Simulation summary

1. gas-phase reaction Ga(iPr-amd) → Ga + iPr-amd, iPr-amd: N,N'-diisopropylacetamidinato: a collision-limit estimate on PBE0-D3(BJ) (remark: not checked against measurements) log10 of an upper bound on the high-pressure rate constant in s⁻¹ (200 °C) -22.0, log10 of an upper bound on the high-pressure rate constant in s⁻¹ (300 °C) -15.2, log10 of an upper bound on the high-pressure rate constant in s⁻¹ (400 °C) -10.4
2. gas-phase reaction MoF5(NEtMe) → MoF5 + NEtMe: a collision-limit estimate on ωB97M-V//PBE0-D3(BJ) (remark: not checked against measurements; unsure, as CCSD(T) disagrees) log10 of an upper bound on the high-pressure rate constant in s⁻¹ (200 °C) 0.2, log10 of an upper bound on the high-pressure rate constant in s⁻¹ (300 °C) 3.6, log10 of an upper bound on the high-pressure rate constant in s⁻¹ (400 °C) 6.1